With transition-state theory on rev-vdW-DF2//r2SCAN+rVV10 (no better than guessing on published processes), we obtain for the initial uptake of tetrakis(dimethylamido)hafnium after the inhibitor p-toluidine (100 Pa; a layer with a one-molecule gap in each cell wherever it stays) on clean W(110) vs. a-Si₃N₄, σ(NH₂) = 4.3 nm⁻², σ(NH) = 4.3 nm⁻² (precursor pressure of 10 Pa) (remark: this method missed its lab check on sticking probabilities; first steps on ideal surfaces, not a film's selectivity; one patch of a glass that a learned potential made; the slab has a lower form; this approach missed its lab check on selectivity; uptake on W(110) may be too low) a log10(R_W(110)/R_Si₃N₄) for uptake at 150 °C of -1.3, a log10(R_W(110)/R_Si₃N₄) for uptake at 250 °C of -1.1 and a log10(R_W(110)/R_Si₃N₄) for uptake at 350 °C of -0.9.